Ni3Cu3Ga2 (Pmmm), ε_biax = -1.5% in the (010) plane by HSE06 → theoretical band gap E_g 0.0 eV